Calculated properties

tetragonal Ba₄SbTe₂I (I4/mmm) by r²SCAN (remark: doubtful) → m_e* 0.36 m_0
Ag2LiRhH6 (Fm-3m) by GGA-PBEsol → m_e* 0.74 m_0